First-principles data

| Formula | Space group | System | Functional | Result |
|---|---|---|---|---|
| RbNCO | R3m, rhombohedral | - | optB88-vdW | lowest Γ-point phonon frequency excluding acoustic modes (imaginary reported as negative) 134.7 1/cm |
| Ba2CuO3 | Immm | +1.2% uniaxial strain along [010] | r2SCAN | maximum distance from Cu to its first-shell neighbors 2.083 Å; average transverse strain -0.327 % |